{"formula": "Sc5Al3N8", "sg": "P4mm", "case": "Si substituting for Al (site 2 of 2), 16.7% Si", "xc": "r²SCAN", "calculated widest gap near the Fermi level [eV]": 0.849, "calculated gap between filled and empty levels [eV]": 0.000}
{"formula": "FeCo5Ni2", "sg": "I4/mmm, #139", "xc": "GGA-PBEsol", "bulk modulus [GPa]": 232}
{"formula": "hashemite (BaCrO4)", "case": "(100) slab, 9.0 Å film", "xc": "HSE", "mean distance to the nearest neighbour [Å]": 1.795, "distance between the film's outermost nuclei [Å]": 7.292, "shortest distance between two atoms [Å]": 1.598}
{"formula": "TiAuZn2(110) slab", "sg": "Fm-3m, #225", "case": "4.4 Å film", "xc": "r²SCAN", "mean distance to the nearest neighbour [Å]": 2.681, "distance between the film's outermost nuclei [Å]": 3.063, "shortest distance between two atoms [Å]": 2.670}
{"formula": "IrCo2Ni", "sg": "P-6m2", "case": "(11-20) surface, 5.2 Å film", "xc": "r²SCAN", "surface energy [J/m2]": 2.54}
{"formula": "Hf3ZrS5Se3", "sg": "P3m1, #156", "case": "substitutional bismuth on the hafnium site (Bi_Hf) (site 2 of 3), 1 in 9", "xc": "GGA-PBEsol", "remark": "doubtful: it includes the strain energy of another functional's geometry", "substitution energy [eV]": 4.94}
{"formula": "Y4AsTe3", "sg": "Cmmm", "case": "Ga substituting for As, 1 in 4", "xc": "r2SCAN+SOC", "density of states within about 0.4 eV of the Fermi level [states/eV per atom]": 0.406}
{"formula": "Tl2O2ClBr", "sg": "Pmm2, #25", "case": "substitutional selenium on the bromine site (Se_Br), 1 in 4", "xc": "r2SCAN+D4", "net spin moment of the cell [μB]": 1, "largest spin moment on one atom [μB]": 0.716}
{"formula": "Ba2ScFeO6", "sg": "Fm-3m", "case": "neutral O interstitial, 40-atom cell, from the pure elements", "xc": "N12", "remark": "not the ground state; doubtful: it includes the strain energy of another functional's geometry", "defect formation energy [eV]": 1.46}
{"formula": "MgYPdAu", "case": "(110) film, about 12 Å thick, with Cu for the outermost Au", "xc": "HSE", "work function [eV]": 3.23}
{"formula": "Ru7Ir3", "sg": "P-6m2", "xc": "PBEsol+DMFT", "largest lasting moment of a d shell in the paramagnet [μB]": 0.109, "largest instantaneous moment of a d shell [μB]": 1.585}
{"formula": "MgNi2AsO6", "sg": "R3, #146", "case": "neutral magnesium self-interstitial (Mg_i), 40-atom cell, from the pure elements", "xc": "GGA-PBEsol", "defect formation energy [eV]": -1.71}
{"formula": "Cr3Si-type Mo3Si", "case": "substitutional gold on the molybdenum site (Au_Mo), 1 in 24", "xc": "r²SCAN", "density of states within about 0.4 eV of the Fermi level [states/eV per atom]": 0.507}
{"formula": "BaMg(101) slab", "sg": "P4/mmm, #123", "case": "12.1 Å film", "xc": "GGA-PBEsol", "surface energy [J/m2]": 0.46}
{"formula": "Mo2Se3Te", "sg": "C2/m", "case": "sheet, 1 layer", "xc": "OFR2", "remark": "doubtful", "ionization energy [eV]": 5.41}
{"formula": "wadsleyite-type Zn2SiO4", "xc": "r2SCAN+D3(BJ)-ATM", "energy of formation [eV/atom]": -2.20, "experiment": "Zn2SiO4 (R-3): formation enthalpy = -1636.7 kJ/mol (298 K)"}
{"formula": "RbAu2AsS4(100) slab", "sg": "I222, #23", "case": "9.3 Å film", "xc": "PET-OMAD-S+D3(BJ) (machine-learned potential)", "surface energy [J/m2]": 0.58}
{"formula": "InNbO4", "sg": "C2/c, #15", "xc": "WC", "remark": "doubtful: it includes the strain energy of another functional's geometry", "energy of formation [eV/atom]": -2.25}
{"formula": "CaPdAs2(001) slab", "sg": "Cmcm, #63", "case": "6.9 Å film", "xc": "GGA-PBEsol", "calculated band gap [eV]": 0.00}
{"formula": "Fe9AlGa2", "sg": "P-3m1", "xc": "HSE", "net moment [μB/atom]": 2.12}
{"formula": "Pb8Sn2Se5Te5", "sg": "P1, #1", "case": "substitutional chlorine on the tellurium site (Cl_Te) (site 2 of 5), 1 in 10", "xc": "r²SCAN", "remark": "doubtful: it includes the strain energy of another functional's geometry", "substitution energy [eV]": -0.48}
{"formula": "Rh3InGaS2", "sg": "R-3m, #166", "xc": "GGA-PBEsol", "energy of formation [eV/atom]": -0.54}
{"formula": "scheelite-type SrMoO4", "sg": "I41/a, #88", "case": "substitutional rubidium on the strontium site (Rb_Sr), 1 in 4", "xc": "GGA-PBEsol", "remark": "doubtful: it relaxed to a cell whose proportions differ from the given one's by over 8%", "net spin moment of the cell [μB]": 0.999, "largest spin moment on one atom [μB]": 0.081}
{"formula": "Mn3Au4(110) slab", "sg": "I4/mmm, #139", "case": "9.3 Å film", "xc": "GGA-PBEsol", "remark": "not the ground state", "work function [eV]": 4.81}
{"formula": "Pb2Sn2SeTe3", "sg": "P1, #1", "case": "substitutional chlorine on the selenium site (Cl_Se), 1 in 4", "xc": "HSE", "remark": "doubtful: it includes the strain energy of another functional's geometry", "substitution energy [eV]": 0.17}
{"formula": "Ge4C", "case": "slab model of the (11-20) surface, about 7 Å thick ({110} on the underlying cubic axes), with Sn for the outermost Ge", "xc": "GAM", "remark": "doubtful", "density of states within about 0.2 eV of the Fermi level [states/eV per atom]": 0.340}
{"formula": "γ-MoC", "sg": "P-6m2, #187", "case": "substitutional vanadium on the molybdenum site, 1 in 18", "xc": "GGA-PBEsol", "density of states within about 0.4 eV of the Fermi level [states/eV per atom]": 0.266}
{"formula": "Cs2PbTe2", "sg": "C2/c, #15", "case": "substitutional phosphorus on the tellurium site (P_Te), 1 in 12", "xc": "r²SCAN", "calculated widest gap near the Fermi level [eV]": 1.455, "calculated gap between filled and empty levels [eV]": 0.377}
{"formula": "TaGe2", "sg": "P6222", "case": "(11-20) surface, 9.1 Å film", "xc": "r²SCAN", "remark": "doubtful", "density of states within about 0.2 eV of the Fermi level [states/eV per atom]": 0.306}
{"formula": "KNaPdSe2", "sg": "Cmc21, #36", "case": "substitutional silver on the palladium site (Ag_Pd), 1 in 6", "xc": "GGA-PBEsol", "substitution energy [eV]": 0.96}
{"formula": "Rb2NaMnH6", "sg": "P-3m1", "case": "(11-20) surface, 8.9 Å film", "xc": "rev-vdW-DF2", "largest spin moment on one atom [μB]": 2.175}
{"formula": "CaMnIrO4", "sg": "P2/m, #10", "xc": "GGA-PBEsol", "density of states within about 0.4 eV of the Fermi level [states/eV per atom]": 0.253, "spin polarisation near the Fermi level [%]": 79.04, "highest zone-centre vibration of the computed cell [cm⁻¹]": 550.4, "largest spin moment on one atom [μB]": 3.318}